crystal & system & functional & remark & result \\
\hline
gaseous SiH2(SMe) & name: dihydrido(methanethiolato)silicon & G0W0@ωB97X-D3(BJ)//ωB97X-D3(BJ) & not checked against measurements & binding energy of occupied level 1 (counted from the highest, with levels of like energy grouped) 8.1 eV; binding energy of occupied level 2 (counted from the highest, with levels of like energy grouped) 9.6 eV; binding energy of occupied level 3 (counted from the highest, with levels of like energy grouped) 10.2 eV; binding energy of occupied level 4 (counted from the highest, with levels of like energy grouped) 11.2 eV; binding energy of occupied level 5 (counted from the highest, with levels of like energy grouped) 11.5 eV; binding energy of occupied level 6 (counted from the highest, with levels of like energy grouped) 12.4 eV \\
gaseous SiMe3(OEt) & name: ethoxytrimethylsilane & G0W0@ωB97X-D3(BJ)//ωB97X-D3(BJ) & - & binding energy of occupied level 1 (counted from the highest, with levels of like energy grouped) 10.1 eV; binding energy of occupied level 2 (counted from the highest, with levels of like energy grouped) 10.7 eV; binding energy of occupied level 3 (counted from the highest, with levels of like energy grouped) 11.5 eV; binding energy of occupied level 4 (counted from the highest, with levels of like energy grouped) 11.5 eV; binding energy of occupied level 5 (counted from the highest, with levels of like energy grouped) 13.3 eV; binding energy of occupied level 6 (counted from the highest, with levels of like energy grouped) 13.6 eV \\
gaseous Co(NH2)2 & name: diamidocobalt & G0W0@ωB97X-D3(BJ)//ωB97X-D3(BJ) & not checked against measurements & binding energy of occupied level 1 (counted from the highest, with levels of like energy grouped) 8.4 eV; binding energy of occupied level 2 (counted from the highest, with levels of like energy grouped) 8.7 eV; binding energy of occupied level 3 (counted from the highest, with levels of like energy grouped) 9.4 eV; binding energy of occupied level 4 (counted from the highest, with levels of like energy grouped) 9.5 eV; binding energy of occupied level 5 (counted from the highest, with levels of like energy grouped) 9.5 eV; binding energy of occupied level 6 (counted from the highest, with levels of like energy grouped) 9.9 eV \\
gaseous CoOBr & name: bromooxocobalt & G0W0@ωB97X-D3(BJ)//ωB97X-D3(BJ) & not checked against measurements & binding energy of occupied level 1 (counted from the highest, with levels of like energy grouped) 10.8 eV; binding energy of occupied level 2 (counted from the highest, with levels of like energy grouped) 10.8 eV; binding energy of occupied level 3 (counted from the highest, with levels of like energy grouped) 11.8 eV; binding energy of occupied level 4 (counted from the highest, with levels of like energy grouped) 12.2 eV; binding energy of occupied level 5 (counted from the highest, with levels of like energy grouped) 12.2 eV; binding energy of occupied level 6 (counted from the highest, with levels of like energy grouped) 12.3 eV \\
gaseous GeMe(NMe2) & name: (dimethylamido)(methyl)germanium & G0W0@ωB97X-D3(BJ)//ωB97X-D3(BJ) & - & binding energy of occupied level 1 (counted from the highest, with levels of like energy grouped) 8.4 eV; binding energy of occupied level 2 (counted from the highest, with levels of like energy grouped) 8.9 eV; binding energy of occupied level 3 (counted from the highest, with levels of like energy grouped) 11.3 eV; binding energy of occupied level 4 (counted from the highest, with levels of like energy grouped) 13.1 eV; binding energy of occupied level 5 (counted from the highest, with levels of like energy grouped) 13.8 eV; binding energy of occupied level 6 (counted from the highest, with levels of like energy grouped) 14.6 eV \\
gaseous ScCl3(NH3) & name: amminetrichloroscandium & G0W0@ωB97X-D3(BJ)//ωB97X-D3(BJ) & not checked against measurements & binding energy of occupied level 1 (counted from the highest, with levels of like energy grouped) 11.2 eV; binding energy of occupied level 2 (counted from the highest, with levels of like energy grouped) 11.7 eV; binding energy of occupied level 3 (counted from the highest, with levels of like energy grouped) 12.2 eV; binding energy of occupied level 4 (counted from the highest, with levels of like energy grouped) 12.7 eV; binding energy of occupied level 5 (counted from the highest, with levels of like energy grouped) 14.6 eV; binding energy of occupied level 6 (counted from the highest, with levels of like energy grouped) 19.2 eV \\
gaseous MnCl3 & name: manganese trichloride & G0W0@ωB97X-D3(BJ)//ωB97X-D3(BJ) & not checked against measurements & binding energy of occupied level 1 (counted from the highest, with levels of like energy grouped) 11.3 eV; binding energy of occupied level 2 (counted from the highest, with levels of like energy grouped) 11.6 eV; binding energy of occupied level 3 (counted from the highest, with levels of like energy grouped) 11.6 eV; binding energy of occupied level 4 (counted from the highest, with levels of like energy grouped) 11.6 eV; binding energy of occupied level 5 (counted from the highest, with levels of like energy grouped) 11.8 eV; binding energy of occupied level 6 (counted from the highest, with levels of like energy grouped) 12.3 eV \\
gaseous CF3CHFCHF2 & name: 1,1,1,2,3,3-hexafluoropropane & G0W0@ωB97X-D3(BJ)//ωB97X-D3(BJ) & - & binding energy of occupied level 1 (counted from the highest, with levels of like energy grouped) 13.4 eV; binding energy of occupied level 2 (counted from the highest, with levels of like energy grouped) 14.2 eV; binding energy of occupied level 3 (counted from the highest, with levels of like energy grouped) 15.4 eV; binding energy of occupied level 4 (counted from the highest, with levels of like energy grouped) 15.8 eV; binding energy of occupied level 5 (counted from the highest, with levels of like energy grouped) 16.4 eV; binding energy of occupied level 6 (counted from the highest, with levels of like energy grouped) 16.7 eV \\
gaseous SnHBr & name: bromohydridotin & G0W0@ωB97X-D3(BJ)//ωB97X-D3(BJ) & - & binding energy of occupied level 1 (counted from the highest, with levels of like energy grouped) 9.2 eV \\
gaseous WCl6 & name: tungsten hexachloride & G0W0@ωB97X-D3(BJ)//ωB97X-D3(BJ) & not checked against measurements & binding energy of occupied level 1 (counted from the highest, with levels of like energy grouped) 11.2 eV; binding energy of occupied level 2 (counted from the highest, with levels of like energy grouped) 11.9 eV; binding energy of occupied level 3 (counted from the highest, with levels of like energy grouped) 13.6 eV; binding energy of occupied level 4 (counted from the highest, with levels of like energy grouped) 14.5 eV; binding energy of occupied level 5 (counted from the highest, with levels of like energy grouped) 15.3 eV; binding energy of occupied level 6 (counted from the highest, with levels of like energy grouped) 15.5 eV \\